Calculated properties

[rev-vdW-DF2] the reaction AlH(dmap)* → Al(dmap)* + H* on Al-terminated Ni2Al3(10-11), dmap: 1-dimethylamino-2-propoxide: transition-state Al–H bond length for the bond being broken = 2.91 Å, ν‡ (magnitude of the imaginary frequency, fixed slab) = 449 cm⁻¹, net charge on the adsorbate at the saddle point (Bader partitioning) = -1.34 e, ZPE difference between transition state and initial state = -0.07 eV
[rev-vdW-DF2] AlH(CH3)2(a) → Al(CH3)2(a) + H(a) on Al-terminated Al3Ti(110) predosed to a coverage of 8.6 Br atoms/nm², 1.4 nm² surface supercell (remark: the layer has a lower arrangement that the search missed; the surface itself rearranges; counts from the reactant's rearranged layer; may include a further rebuilding of the surface; a lower path, on which other bonds change too, may exist): transition-state Al–H bond length for the bond being broken = 2.43 Å, ν‡ (magnitude of the imaginary frequency, fixed slab) = 102 cm⁻¹, net charge on the adsorbate at the saddle point (Bader partitioning) = -0.04 e, ZPE difference between transition state and initial state = -0.04 eV